First-principles data

| formula | space group | case | method | result |
|---|---|---|---|---|
| vanadium molybdenum aluminum germanide VMoAlGe3 | Cm, no. 8 | at the lattice parameters of VMoSiGe3 | r2SCAN+SOC | mean density of states in a window of roughly ±0.4 eV centred on EF 0.459 states/eV per atom |
| Al4GaNP4 | Imm2 | -1% uniaxial strain along [001] | DFT-PBEsol | theoretical min. direct gap 0.560 eV |
| SO3 | P-421c, no. 114 | under 3 GPa pressure | r2SCAN+rVV10 | theoretical energy gap 6.3 eV |
| Au-Cu compound Au5Cu3 | P4/mmm, no. 123 | - | DFT (LDA) | E_form 0.0 eV per atom |